compound, system, method, remark, ¹⁷O NMR quadrupolar coupling parameter C_Q [MHz]
amorphous InGaZnO4 (cooled at 3 K/ps), "O atom (bonded to 1 In, 1 Ga and 1 Zn; 2.48 Å from the defect) at interstitial H (charge -1; as H on metal; nearest metals Ga at 1.6 Å, Zn at 1.8 Å, Zn at 2.5 Å, Ga at 2.6 Å and Zn at 2.7 Å)", LAK on r²SCAN geometries, such values missed their lab check; a learned potential made the glass; usually not the lowest form at this charge, 2.81